| Compound | Case | Method | Remark | Intensity-weighted average harmonic wavenumber [cm^-1] | Harmonic wavenumber ν̃ of the deuterated analogue (D instead of H) [cm^-1] |
|---|---|---|---|---|---|
| Q³ α-cristobalite SiO$_2$(101) surface (4.9 SiOH nm⁻²) | band of the antisymmetric deformation of CH3 bonded to N (mixed with the umbrella of CH3 bonded to N; 12 modes per cell) at the reacting site after the step B-O-H* + Hf(NMe2)4 → B-O-Hf(NMe2)3* + HNMe2 (earlier: BCl3 binds at O-H and loses Cl as HCl, then H2O replaces the grafted group's Cl with OH, releasing HCl (twice)), 1.6 nm² per periodic cell | r²SCAN+rVV10 | such values missed their lab check in r2SCAN+rVV10; the product may have lower forms | 1482 | 1064 |